Within harmonic transition-state theory on RPBE//rev-vdW-DF2, the reaction MoH(Cp)* → MoH* + (Cp)* on Mo/N-terminated β-Mo2N(001) (remark: only an estimate, as no saddle converged) is found to have a log10 of the forward rate constant in s⁻¹ at 200 °C of -7.7, a log10 of the forward rate constant in s⁻¹ at 300 °C of -4.1, a log10 of the forward rate constant in s⁻¹ at 400 °C of -1.6 and a log10 of the reverse rate constant in s⁻¹ at 300 °C, per site at unit coverages of 8.0. interstitial O in amorphous InGaZnO4 (cooled at 3 K/ps) (at a site where it rests at charge 0 as a peroxide ion, with O bonded to Ga at 2.04 Å, Zn at 2.13 Å, In at 2.27 Å, and O bonded to In at 2.16 Å, In at 2.20 Å, Fermi level at the conduction band minimum, against ½O2) was studied in r2SCAN meta-GGA (remark: a learned potential made the glass; not checked against measurements, and a related check on crystals missed; a single hole may be bound too weakly; one site in one model), where its defect formation energy, q = -1 equals 0.09 eV. outward oxygen transport at the (110)-oriented tantalum surface (1.6 × 10¹⁴ O atoms/cm², migration from the most favorable site 2.15–4.3 Å deep to the most favorable one no deeper than 2.15 Å) was studied in rev-vdW-DF2 + harmonic transition-state theory, where its base-10 logarithm of the rate constant in s⁻¹ at 200 °C equals -2.6, its base-10 logarithm of the rate constant in s⁻¹ at 300 °C equals 0.1 and its base-10 logarithm of the rate constant in s⁻¹ at 400 °C equals 2.0. H impurity at an interstitial site in the Σ75 asymmetric GB of fcc Cu, θ = 52.2°, (3 -4 0)/(2 -11 10) (site at rank 78 of 151 in descending stability according to a machine-learned interatomic potential, solute atoms per area 1.04 nm⁻²) was studied in r2SCAN meta-GGA, where its closest H-Cu approach equals 1.71 Å, its net atomic charge of the H solute from Bader analysis equals -0.27 e and its V_Voronoi(H solute) equals 7.4 Å^3. H2PO4⁻-mediated Si–O bond scission in the SiO2 model cluster Si(OH)3-OSiH3 in water (1 M etchant, 3 more waters treated explicitly, associative channel) was studied in PBE0-D3(BJ)/SMD//B3LYP-D4 (remark: this method missed its lab check), where its free energy of the pre-reaction complex with respect to the isolated reactants at 25 °C equals -1.6 kJ mol⁻¹, its G_rel of the 1st TS (forming Si–O bond, 25 °C, zero at separated reactants) equals 34.6 kJ mol⁻¹, its relative free energy ΔG of the adduct IM1 at 25 °C (separated reactants taken as zero) equals 33.1 kJ mol⁻¹, its relative free energy of the second transition structure (H transfer) at 25 °C, with the sum of the isolated reactants set to zero equals 57.9 kJ mol⁻¹, its ΔG of the second intermediate vs. separated reactants (adduct, 25 °C) equals 60.8 kJ mol⁻¹ and its relative free energy of the product complex (PC) at 25 °C, with the sum of the isolated reactants set to zero equals 8.5 kJ mol⁻¹. 1,3-CHD* → cyclo[CH2CHCHCHCHCH]* + H* on the Ni(111) surface (chd: 1,3-cyclohexadiene) was studied in harmonic transition-state theory on RPBE//rev-vdW-DF2, where its log10 of the forward rate constant in s⁻¹ at 200 °C equals 10.8, its log10 of the forward rate constant in s⁻¹ at 300 °C equals 11.2, its log10 of the forward rate constant in s⁻¹ at 400 °C equals 11.4, its log10 of the reverse rate constant in s⁻¹ at 300 °C, per site at unit coverages equals 7.3 and its log10 of the reactive sticking coefficient at 300 °C equals -5.5. the aqueous conversion of [Ga(CH3N5)(OH)2(H2O)3]⁺ (octahedral, singlet, ligand bound by 1 ring N, protonated at ring N) to [Ga(CH3N5)(OH)2(H2O)2]⁺ (trigonal bipyramidal, singlet, ligand bound by 1 ring N, protonated at ring N) (balanced by liquid water; ligand, in any protonation state: 5-aminotetrazolate) was studied in ωB97M-V/SMD//B3LYP-D4 with 12 explicit outer waters and a learned potential's vibrations (remark: not checked against measurements; unsure by about 10 kJ/mol), where its standard ΔG at 25 °C equals 21.0 kJ mol⁻¹. Within r2SCAN+rVV10, W substitutional at the Te site of freestanding single-layer 2H-WTe2 is found to have a q at E_F = E_VBM + E_g/2 of 0.00 e. a single gas-phase pair of neutral Mo and Cs atoms (state: lowest found, energy reference: free atoms) was studied in scalar-relativistic LDA (remark: not checked against measurements), where its two-body interaction energy at 0.35 Å separation equals 8703.8 eV, its two-body interaction energy at 0.4 Å separation equals 5992.6 eV, its two-body interaction energy at 0.45 Å separation equals 4318.0 eV, its two-body interaction energy at 0.5 Å separation equals 3208.6 eV, its two-body interaction energy at 0.6 Å separation equals 1835.0 eV and its two-body interaction energy at 0.7 Å separation equals 1062.9 eV. a Si vacancy near the interface of SiO2 on the polar faces of 4H-SiC (0.7 Å into the 4H-SiC from interface 1, the Si face, (0001), of 4H-SiC against SiO2, at a site bonded to 3 C + 1 O) was studied in r2SCAN meta-GGA (remark: one site in one model; shallow levels aren't counted; the defect moves or rebonds away from this site; includes a wider rearrangement of the stack), where its stable charge state at the VBM of 4H-SiC equals 2 e and its thermodynamically stable charge state with the Fermi level at the 4H-SiC CBM equals -3 e. TiO2 in the rutile structure ((101) film strained 25% of the way to the lattice of MoO2, space group P1, the ideal rutile cell's axes) was studied in DFT (PBEsol) (remark: not checked against measurements; its symmetry isn't settled; undoped rutile TiO2 comes out much too soft), where its mean Ti polar displacement along the a axis equals 0.000 Å, its mean Ti polar displacement along the b axis equals 0.000 Å, its average Ti polar off-centering along c equals 0.000 Å and its polarization P from ionic displacements and formal charges equals 0.1 μC cm⁻². Within r2SCAN meta-GGA, an O atom (bonded to 3 Ga; 3.48 Å from the defect) at interstitial H (charge -1; as a hydroxyl; nearest metals Ga at 2.5 Å, Ga at 2.6 Å, Ga at 2.6 Å, Ga at 2.7 Å and Ga at 3.0 Å) in amorphous Ga2O3 (remark: such values missed their lab check; a learned potential made the glass; metals trap two of the electrons, and in HSE06 such forms are almost never as stable as charge +1) is found to have a NQCC C_Q for ¹⁷O of 5.71 MHz and a quadrupolar asymmetry parameter η_Q of 0.49. Within ωB97M(2) with measured sublimation enthalpies and rev-vdW-DF2's formation energy of the solid, the reaction Ni(CO)4(g) + Al(CH3)3(g) → NiAl(s) + 3/2 C2H6(g) + 4 CO(g) (remark: the same calculation in ωB97M-V missed its lab check) is found to have a heat of reaction at 298 K (ΔH) of 2.00 eV. HfCl4 adsorbed on a full inhibitor layer of butylphosphonic acid (bound by BuPO3H2 + OH* → PC4H10O3* + H2O; 3.4 per nm²) on amorphous MoO3 with 4.1 OH/nm² (model of the native oxide on Mo) (at a gas pressure of 10 Pa, in a 1.46 nm² simulation cell) was studied in transition-state theory on r2SCAN+rVV10 (remark: not checked against measurements; a structure isn't fully relaxed; one patch of a glass that a learned potential made; with estimated vibrations), where its log10 of the fractional coverage of physisorbed or chemisorbed intact molecules in equilibrium with the gas at 250 °C, not counting reactions equals -1.0. Within r2SCAN+rVV10, the reaction O(surface) + Br2(g) → 2 Br(surface) + 1/2 O2(g) on initially bare MgO(100), after replacing 2.8 O per nm² by 2 Br each (1.41 nm² cell) (remark: not checked against measurements; a rebuilt layer, which a real surface needn't reach) is found to have a coverage-averaged reaction energy, 0 → this coverage of 0.38 eV. An interstitial P atom in Al1 Ti1 (P4/mmm, #123) (most favorable position, P surrounded by 4 Ti and 2 Al atoms, supplied by PH3 decomposition with H2 evolution) was studied in RPBE on rescaled r2SCAN geometries (remark: not checked against measurements; run without spin, though r2SCAN would give the crystal moments), where its solution energy E_sol excluding zero-point energy equals 0.97 eV and its heat of solution with the ZPE correction calculated in r2SCAN equals 0.83 eV. Within ωB97M-V//ωB97X-D3(BJ), gaseous SeMe (name: methylselenium) is found to have an energy change on structural relaxation of the cation after vertical ionization of -0.03 eV and an anion energy change on optimisation from the neutral molecule's geometry of -0.03 eV. Within r2SCAN meta-GGA, TiN (Fm-3m) (in tension along [110], other stresses relaxed) (remark: past the first instability in r2SCAN) is found to have a dilatation at 30% applied strain in tension of 17.2 %, a dilatation at 32.5% applied strain in tension of 19.0 %, a dilatation at 35% applied strain in tension of 21.0 %, a dilatation at 37.5% applied strain in tension of 23.0 %, a dilatation at 40% applied strain in tension of 25.2 % and a dilatation at 42.5% applied strain in tension of 27.3 %. A Cl atom (bonded to 2 Ir of the surface) of reacted SiMeCl3 (split into CH3Cl2Si (on Ir and O) and Cl (on Ir)) on Ir(111), with a quarter layer of O in fcc hollows (2×2) (coverage 0.98 per nm²) was studied in r2SCAN ΔSCF on r2SCAN+rVV10 geometries (remark: not checked against measurements; other products may be lower), where its core-level Cl 2p3/2 binding-energy shift (relative to Cl bonded to Si in gaseous SiMeCl3, after adding the adsorbate-free surface's work function) equals -2.49 eV, its initial-state part of the Cl 2p3/2 shift (relative to Cl bonded to Si in gaseous SiMeCl3, after adding the adsorbate-free surface's work function) equals 1.12 eV and its final-state (screening) part of the Cl 2p3/2 shift (relative to Cl bonded to Si in gaseous SiMeCl3, after adding the adsorbate-free surface's work function) equals -3.61 eV. one magnesium atom on an unsupported 1T-HfS2 monolayer with two sulfur vacancies, one on each side, at the closest possible distance was studied in RPBE on r2SCAN+rVV10 geometries (remark: not checked against measurements), where its E_b for penetration through the sheet, from the landing site equals 2.07 eV. the gas-phase dissociative ionization e⁻ + Al(tBu)3 → Al(tBu)2 + tBu⁺ + 2 e⁻ was studied in r2SCAN-D4//ωB97X-D3(BJ) (remark: not checked against measurements), where its 0 K thermochemical limit for the reaction equals 9.21 eV. Substitutional Ag on the Al site in alpha-Al2O3 (R-3c, #167) (global-minimum configuration found for each charge state) was studied in HSE06 hybrid DFT (remark: the supercell may bias an open shell's anisotropy; not checked against measurements), where its ε(0/-1) − E_VBM at ΔV/V = -1.5% (hydrostatic) equals 2.976 eV, its ε(0/-1) − E_VBM at ΔV/V = +1.5% (hydrostatic) equals 2.850 eV, its thermodynamic transition level ε(0/-1) relative to the valence band maximum under -2% biaxial strain in the (001) plane equals 3.022 eV, its thermodynamic transition level ε(0/-1) relative to the valence band maximum under +2% biaxial strain in the (001) plane equals 2.593 eV, its thermodynamic transition level (0/-1) relative to the valence band maximum, uniaxial stress along [100] giving -1% strain, energetically preferred orientation equals 2.900 eV and its thermodynamic transition level (0/-1) relative to the valence band maximum, uniaxial stress along [100] giving +1% strain, energetically preferred orientation equals 2.824 eV. Within r2SCAN+rVV10, the reaction O-H* + Hf(NEtMe)4 → O-Hf(NEtMe)3* + HNEtMe (first ligand exchange) on α-cristobalite SiO2(101) with 4.9 single silanols per nm² (1.63 nm² cell) is found to have a zero-point energy correction to the activation energy from the adsorbed state of -0.04 eV, a difference in zero-point energy between the transition state and the separated reactants of -0.04 eV and a zero-point energy correction to the adsorption energy before reaction of 0.00 eV. the intermediate in the aqueous cleavage of the Si-O bond of Si(OSiH3)(OH)2-OH (a cluster model of SiO2) by H3PO4 (3 further explicit waters, etchant at 1 mol/L, associative path; at this point: adduct) was studied in B3LYP-D4/C-PCM, where its length of the Si–O bond to the leaving group equals 2.038 Å.